DFT results

Q: What does rev-vdW-DF2 give for an ordered monolayer of the silanetriol C6H8O3Si (O-H* + R-Si(OH)3 → O-Si(OH)2R* + H2O, R = phenyl) on α-cristobalite SiO2(101) with 4.9 single silanols per nm² (2.45 molecules per nm², 1 per cell) (remark: this kind of calculation missed its lab check; such changes were mostly too negative; the silanes aren't cross-linked)?
A: The change in work function on coating (the step in the vacuum level, with no band bending) is 0.23 eV.

Task: estimate the DFT-HSE06 result for a Ge-vacancy complex in silicon (charge +1, spin 1/2, about Cs symmetry, nucleus: Si with 4 Si at 2.36 Å, 5.92 Å from the atom with the most spin, mean of 2 alike) (remark: sensitive to the k-mesh; the isotropic part lacks core polarization).
Answer: isotropic ²⁹Si hyperfine coupling a -11.1 MHz and axial ²⁹Si hyperfine coupling b (A∥ = a + 2b) -1.85 MHz

Task: estimate the DFT-r2SCAN result for an In atom (bonded to 6 O; 3.59 Å from the defect) at an O vacancy holding one H (charge +1; as H on metal; the missing O was bonded to 2 In and 1 Zn; nearest metals In at 2.1 Å, In at 2.1 Å, Zn at 2.7 Å, Zn at 3.6 Å and Zn at 3.6 Å) in low-density non-crystalline InGaZnO4 (mass density 5.53 g/cm³) (remark: such values missed their lab check, which had only other elements; a learned potential made the glass).
Answer: quadrupole coupling C_Q of ¹¹⁵In -162 MHz and field-gradient asymmetry η 0.46

Task: estimate the LDA on r2SCAN+rVV10 geometries result for a free-standing (101) film of 3 cation layers cut from tetragonal (P42/nmc) Hf0.5Zr0.5O2 (indexed on a 3.6 × 3.6 × 5.2 Å cell, Hf and Zr in alternate planes, with 4 H2O taken up on each face per 45 Å² cell) (remark: not checked against measurements).
Answer: energy of the crystal that it was cut from relative to the bulk monoclinic (P21/c) phase 84.7 meV per cation